PBE+D3(BJ) run on In2Al2Se3Te3 in Pm finished: cell volume per atom = 27.0 A^3/atom